breakdown of CCCCC already adsorbed on ruthenium (0001) into CCCC* and adsorbed C was studied in harmonic transition-state theory on RPBE//rev-vdW-DF2, where its log10 of the forward rate constant in s⁻¹ at 200 °C equals 1.8, its log10 of the forward rate constant in s⁻¹ at 300 °C equals 3.8, its log10 of the forward rate constant in s⁻¹ at 400 °C equals 5.1 and its log10 of the reverse rate constant in s⁻¹ at 300 °C, per site at unit coverages equals 2.0.

Within harmonic transition-state theory on optB88-vdW//rev-vdW-DF2, the reaction MoCp2Cl2* + O* → Mo(cyclo[CCHCHCHCH])CpCl2* + OH* on Mo(110) (remark: the same calculation in rev-vdW-DF2 missed its lab check on barriers; the path may rise further; the barrier may be far too high, as the path may not begin at the reactant's lowest pose; only an estimate, as no saddle converged; further bonds break past the saddle) is found to have a log10(k<sub>f</sub>/s⁻¹) at 200 °C, per site at unit coverages of 4.3, a log10(k<sub>f</sub>/s⁻¹) at 300 °C, per site at unit coverages of 5.7, a log10(k<sub>f</sub>/s⁻¹) at 400 °C, per site at unit coverages of 6.7 and a log10 of the reverse rate constant in s⁻¹ at 300 °C, per site at unit coverages of -16.6.

Within harmonic transition-state theory on r2SCAN+rVV10//rev-vdW-DF2, cyclo[C(CHC)CCCHCH]_ad → CCHCHC(C)CHC_ad on the (111) surface of Ir (remark: the same calculation in rev-vdW-DF2 missed its lab check on barriers; the saddle has no imaginary mode on a rigid slab; DFT didn't follow the whole path) is found to have a log10 of the forward rate constant in s⁻¹ at 200 °C of 11.7, a log10 of the forward rate constant in s⁻¹ at 300 °C of 11.9, a log10 of the forward rate constant in s⁻¹ at 400 °C of 12.1 and a log10(k_−1/s⁻¹), reverse step, T = 300 °C of 2.2.

Within harmonic transition-state theory on r2SCAN+rVV10//rev-vdW-DF2, the reaction Rh(acac)(CO)2* → Rh(CO)2* + acac* on Rh(111) precovered with 3.8 NH per nm² (1.57 nm² cell, acac: acetylacetonate) (remark: the same calculation in rev-vdW-DF2 missed its lab check on clean surfaces' barriers; the slab's lower magnetic state isn't used; may be too fast, as any rise to the separated fragments isn't counted) is found to have a log10 of the forward rate constant in s⁻¹ at 200 °C of 3.7, a log10 of the forward rate constant in s⁻¹ at 300 °C of 5.6, a log10 of the forward rate constant in s⁻¹ at 400 °C of 6.9 and a log10 of the reactive uptake coefficient at 300 °C, excluding site blocking by the layer of 0.0.